DFT results

Na₁₀Co₄O₉ in P-1; hybrid DFT (HSE06); sizes of the largest moments within atomic spheres (Co) 2.41 μB; sizes of the largest moments within atomic spheres (O) 0.19 μB
Zn₃Cr₄(PO₄)₆ in P-1; hybrid DFT (HSE06); sizes of the largest moments within atomic spheres (Cr) 2.40 μB
Ni₂MnTi₃(PO₄)₆ in R3; hybrid DFT (HSE06); sizes of the largest moments within atomic spheres (Mn) 4.14 μB; sizes of the largest moments within atomic spheres (Ni) 1.78 μB
CrIrO₄ in I4₁md; hybrid DFT (HSE06); sizes of the largest moments within atomic spheres (Cr) 2.28 μB; sizes of the largest moments within atomic spheres (Ir) 0.67 μB; sizes of the largest moments within atomic spheres (O) 0.27 μB
CsMnIn₂Cl₅ in I4/mcm; hybrid DFT (HSE06); sizes of the largest moments within atomic spheres (Mn) 4.32 μB
Bi3CrO7 in C2221; hybrid DFT (HSE06); sizes of the largest moments within atomic spheres (Cr) 2.17 μB; sizes of the largest moments within atomic spheres (O) 0.27 μB
CsMnGaF₆ in Imma; hybrid DFT (HSE06); sizes of the largest moments within atomic spheres (Mn) 4.23 μB
Na3GdMn3O3(AsO4)3 in P63/m; hybrid DFT (HSE06); sizes of the largest moments within atomic spheres (Gd) 6.94 μB; sizes of the largest moments within atomic spheres (Mn) 3.33 μB